the reaction H2O* → OH* + H* on Si-terminated tetragonal MoSi2(112) was studied in harmonic transition-state theory on RPBE//rev-vdW-DF2, where its lg(k_fwd/s⁻¹) at 200 °C equals 8.3, its lg(k_fwd/s⁻¹) at 300 °C equals 8.9, its lg(k_fwd/s⁻¹) at 400 °C equals 9.3, its log10 of the reverse rate coefficient in s⁻¹ per surface site at 300 °C, for unit coverages of the reacting species equals -3.7 and its log10 of the reactive sticking probability at 300 °C equals -5.5. Within harmonic transition-state theory on RPBE//rev-vdW-DF2, the decomposition of chemisorbed or physisorbed CH3NH2 to surface-bound CH2NH2 and H on Ni/Si-terminated NiSi(111) (remark: a much lower path may exist) is found to have a lg(k_fwd/s⁻¹) at 200 °C of -2.8, a lg(k_fwd/s⁻¹) at 300 °C of 0.1, a lg(k_fwd/s⁻¹) at 400 °C of 2.2, a log10 of the reverse rate coefficient in s⁻¹ per surface site at 300 °C, for unit coverages of the reacting species of -0.8 and a log10 of the reactive sticking probability at 300 °C of -9.9. Within harmonic transition-state theory on RPBE//rev-vdW-DF2, NH2NH* dissociation into NH2* and NH* on Mo(111) is found to have a lg(k_fwd/s⁻¹) at 200 °C of 10.5, a lg(k_fwd/s⁻¹) at 300 °C of 11.0, a lg(k_fwd/s⁻¹) at 400 °C of 11.4 and a log10 of the reverse rate coefficient in s⁻¹ per surface site at 300 °C, for unit coverages of the reacting species of -6.0. the reaction Ni(cyclo[CCHCHCHCH])(Cp)* → Ni(Cp)* + cyclo[CCHCHCHCH]* on Ni(111) was studied in harmonic transition-state theory on RPBE//rev-vdW-DF2 (remark: no saddle, and the path may rise further), where its lg(k_fwd/s⁻¹) at 200 °C equals 0.1, its lg(k_fwd/s⁻¹) at 300 °C equals 2.3, its lg(k_fwd/s⁻¹) at 400 °C equals 3.8 and its log10 of the reverse rate coefficient in s⁻¹ per surface site at 300 °C, for unit coverages of the reacting species equals 5.2. the reaction RuCp(CO)2* → RuCp(CO)* + CO* on Ru(0001) was studied in harmonic transition-state theory on r2SCAN+rVV10//rev-vdW-DF2 (remark: the same calculation in rev-vdW-DF2 missed its lab check on barriers), where its lg(k_fwd/s⁻¹) at 200 °C equals 9.5, its lg(k_fwd/s⁻¹) at 300 °C equals 10.1, its lg(k_fwd/s⁻¹) at 400 °C equals 10.6 and its log10 of the reverse rate coefficient in s⁻¹ per surface site at 300 °C, for unit coverages of the reacting species equals 8.6. the elementary step N2O* + * → NO* + N* on Co(0001) was studied in harmonic transition-state theory on RPBE//rev-vdW-DF2 (remark: the reactant is unbound in this method, so this means little), where its lg(k_fwd/s⁻¹) at 200 °C equals 8.7, its lg(k_fwd/s⁻¹) at 300 °C equals 9.4 and its lg(k_fwd/s⁻¹) at 400 °C equals 9.9. the decomposition of chemisorbed or physisorbed CH3CHCHC to surface-bound CH2CHCHC and H on Al/Ni-terminated NiAl(110) was studied in harmonic transition-state theory on r2SCAN+rVV10//rev-vdW-DF2 (remark: the same calculation in rev-vdW-DF2 missed its lab check on barriers), where its lg(k_fwd/s⁻¹) at 200 °C equals 4.1, its lg(k_fwd/s⁻¹) at 300 °C equals 5.6, its lg(k_fwd/s⁻¹) at 400 °C equals 6.7 and its log10 of the reverse rate coefficient in s⁻¹ per surface site at 300 °C, for unit coverages of the reacting species equals 7.2. Within harmonic transition-state theory on r2SCAN+rVV10//rev-vdW-DF2, the NH3* + F* → NH2* + HF* step on the (100) surface of CoSi with mixed Co/Si termination (remark: the same calculation in rev-vdW-DF2 missed its lab check on barriers; the slab's lower magnetic state isn't used) is found to have a log10 of the site-normalized forward rate constant in s⁻¹ at unit coverages, 200 °C of -1.0, a log10 of the site-normalized forward rate constant in s⁻¹ at unit coverages, 300 °C of 1.4 and a log10 of the site-normalized forward rate constant in s⁻¹ at unit coverages, 400 °C of 3.1. Within harmonic transition-state theory on rev-vdW-DF2, the decomposition of chemisorbed or physisorbed AlBrI3 to surface-bound AlI3 and Br on Al/Sc-terminated Al3Sc(111) (remark: this method missed its lab check on barriers; a lower path, on which other bonds change too, may exist) is found to have a lg(k_fwd/s⁻¹) at 200 °C of 3.7, a lg(k_fwd/s⁻¹) at 300 °C of 5.3, a lg(k_fwd/s⁻¹) at 400 °C of 6.4 and a log10 of the reverse rate coefficient in s⁻¹ per surface site at 300 °C, for unit coverages of the reacting species of -3.1. the elementary step CH3C(N)NC(CH2)CHO* + * → CH3C(N)NC(CH2)CO* + H* on Cu(111) was studied in harmonic transition-state theory on r2SCAN+rVV10//rev-vdW-DF2 (remark: the same calculation in rev-vdW-DF2 missed its lab check on barriers), where its lg(k_fwd/s⁻¹) at 200 °C equals 3.8, its lg(k_fwd/s⁻¹) at 300 °C equals 5.5, its lg(k_fwd/s⁻¹) at 400 °C equals 6.7 and its log10 of the reverse rate coefficient in s⁻¹ per surface site at 300 °C, for unit coverages of the reacting species equals 8.2. the reaction Al(acac)* → Al* + acac* on Al-terminated θ-CuAl2(001) (acac: acetylacetonate) was studied in harmonic transition-state theory on optB88-vdW//rev-vdW-DF2 (remark: the same calculation in rev-vdW-DF2 missed its lab check on barriers; the surface itself rearranges; DFT didn't follow the whole path), where its lg(k_fwd/s⁻¹) at 200 °C equals 6.2, its lg(k_fwd/s⁻¹) at 300 °C equals 7.4, its lg(k_fwd/s⁻¹) at 400 °C equals 8.3 and its log10 of the reverse rate coefficient in s⁻¹ per surface site at 300 °C, for unit coverages of the reacting species equals 4.3. the reaction Rh(CH2CHCHCH2)(Cp)* → Rh(CH2CHCHCH2)* + (Cp)* on Rh(211) was studied in harmonic transition-state theory on r2SCAN+rVV10//rev-vdW-DF2 (remark: the same calculation in rev-vdW-DF2 missed its lab check on barriers; no saddle, and the path may rise further; the slab's lower magnetic state isn't used), where its lg(k_fwd/s⁻¹) at 200 °C equals 11.6, its lg(k_fwd/s⁻¹) at 300 °C equals 11.9, its lg(k_fwd/s⁻¹) at 400 °C equals 12.0, its log10 of the reverse rate coefficient in s⁻¹ per surface site at 300 °C, for unit coverages of the reacting species equals 1.9 and its log10 of the reactive sticking probability at 300 °C equals 0.0. dissociation of adsorbed CCCC into 2 adsorbed C2 on the Si-terminated Mo3Si(110) surface was studied in harmonic transition-state theory on RPBE//rev-vdW-DF2, where its lg(k_fwd/s⁻¹) at 200 °C equals 2.4, its lg(k_fwd/s⁻¹) at 300 °C equals 4.3, its lg(k_fwd/s⁻¹) at 400 °C equals 5.7 and its log10 of the reverse rate coefficient in s⁻¹ per surface site at 300 °C, for unit coverages of the reacting species equals 2.6. the dissociation of adsorbed SiH3SiH into adsorbed SiH3 and SiH on the Si-terminated NbSi2(10-12) surface was studied in harmonic transition-state theory on r2SCAN+rVV10//rev-vdW-DF2 (remark: the same calculation in rev-vdW-DF2 missed its lab check on barriers), where its lg(k_fwd/s⁻¹) at 200 °C equals 5.1, its lg(k_fwd/s⁻¹) at 300 °C equals 6.4, its lg(k_fwd/s⁻¹) at 400 °C equals 7.3 and its log10 of the reverse rate coefficient in s⁻¹ per surface site at 300 °C, for unit coverages of the reacting species equals 3.5. Within harmonic transition-state theory on r2SCAN+rVV10//rev-vdW-DF2, the reaction IrCl(CO)3* + Si(CH3)3* → Ir(CO)3* + SiCl(CH3)3* on Ir(111) (remark: the same calculation in rev-vdW-DF2 missed its lab check on barriers) is found to have a log10 of the site-normalized forward rate constant in s⁻¹ at unit coverages, 200 °C of -3.4, a log10 of the site-normalized forward rate constant in s⁻¹ at unit coverages, 300 °C of -0.6, a log10 of the site-normalized forward rate constant in s⁻¹ at unit coverages, 400 °C of 1.4 and a log10 of the reverse rate coefficient in s⁻¹ per surface site at 300 °C, for unit coverages of the reacting species of 4.6. Within harmonic transition-state theory on optB88-vdW//rev-vdW-DF2, bond scission in adsorbed SiHF3 yielding SiF3* + H* on the Si/Ti-terminated (131) plane of the C54 polymorph of TiSi2 (Miller indices for a < b < c) (remark: the same calculation in rev-vdW-DF2 missed its lab check on barriers; no saddle, as the path falls straight to the products) is found to have a lg(k_fwd/s⁻¹) at 200 °C of 11.2, a lg(k_fwd/s⁻¹) at 300 °C of 11.4, a lg(k_fwd/s⁻¹) at 400 °C of 11.5, a log10 of the reverse rate coefficient in s⁻¹ per surface site at 300 °C, for unit coverages of the reacting species of 10.5 and a log10 of the reactive sticking probability at 300 °C of 0.0. Within harmonic transition-state theory on r2SCAN+rVV10//rev-vdW-DF2, the elementary step CH3C(CH2)CH2* + O* → CH3C(CH)CH2* + OH* on W(110) (remark: the same calculation in rev-vdW-DF2 missed its lab check on barriers) is found to have a log10 of the site-normalized forward rate constant in s⁻¹ at unit coverages, 200 °C of -1.7, a log10 of the site-normalized forward rate constant in s⁻¹ at unit coverages, 300 °C of 0.9, a log10 of the site-normalized forward rate constant in s⁻¹ at unit coverages, 400 °C of 2.7 and a log10 of the reverse rate coefficient in s⁻¹ per surface site at 300 °C, for unit coverages of the reacting species of 8.2. MoF6* dissociation to MoF5* and F* on the Mo/N termination of β-Mo2N(001) was studied in harmonic transition-state theory on RPBE//rev-vdW-DF2 (remark: the barrier may be too low, as DFT didn't follow the whole path), where its lg(k_fwd/s⁻¹) at 200 °C equals 7.7, its lg(k_fwd/s⁻¹) at 300 °C equals 8.5, its lg(k_fwd/s⁻¹) at 400 °C equals 9.0, its log10 of the reverse rate coefficient in s⁻¹ per surface site at 300 °C, for unit coverages of the reacting species equals -9.4 and its log10 of the reactive sticking probability at 300 °C equals 0.0. Within harmonic transition-state theory on optB88-vdW//rev-vdW-DF2, CH3NCH2* ⟶ CH3NCH* + H* at the Si-terminated (011) facet of RhSi (MnP structure type, lattice constants b < a < c) (remark: the same calculation in rev-vdW-DF2 missed its lab check on barriers) is found to have a lg(k_fwd/s⁻¹) at 200 °C of 6.2, a lg(k_fwd/s⁻¹) at 300 °C of 7.2, a lg(k_fwd/s⁻¹) at 400 °C of 7.9, a log10 of the reverse rate coefficient in s⁻¹ per surface site at 300 °C, for unit coverages of the reacting species of 6.8 and a log10 of the reactive sticking probability at 300 °C of 0.0. the reaction Al(CH3CH(CH2)CH3)(N(CH3)2)* → Al(N(CH3)2)* + CH3CH(CH2)CH3* on Al-terminated Al3Ta(110) was studied in harmonic transition-state theory on rev-vdW-DF2 (remark: this method missed its lab check on barriers), where its lg(k_fwd/s⁻¹) at 200 °C equals 1.5, its lg(k_fwd/s⁻¹) at 300 °C equals 3.3, its lg(k_fwd/s⁻¹) at 400 °C equals 4.6 and its log10 of the reverse rate coefficient in s⁻¹ per surface site at 300 °C, for unit coverages of the reacting species equals 10.6. Within harmonic transition-state theory on optB88-vdW//rev-vdW-DF2, the reaction SiN(C(CH3)(NCH3))(CH3)* → Me-amd* + Si* on Si-terminated NiSi2(111) (Me-amd: N,N'-dimethylacetamidinate) (remark: the same calculation in rev-vdW-DF2 missed its lab check on barriers) is found to have a lg(k_fwd/s⁻¹) at 200 °C of 8.6, a lg(k_fwd/s⁻¹) at 300 °C of 9.5, a lg(k_fwd/s⁻¹) at 400 °C of 10.1 and a log10 of the reverse rate coefficient in s⁻¹ per surface site at 300 °C, for unit coverages of the reacting species of 5.6. the reaction Ti(N(CH3)2)(NH2)(Cp)* → Ti(NH2)(Cp)* + N(CH3)2* on N/Ti-terminated TiN(100) was studied in harmonic transition-state theory on optB88-vdW//rev-vdW-DF2 (remark: the same calculation in rev-vdW-DF2 missed its lab check on barriers), where its lg(k_fwd/s⁻¹) at 200 °C equals -2.7, its lg(k_fwd/s⁻¹) at 300 °C equals 0.1, its lg(k_fwd/s⁻¹) at 400 °C equals 2.0 and its log10 of the reverse rate coefficient in s⁻¹ per surface site at 300 °C, for unit coverages of the reacting species equals 6.7.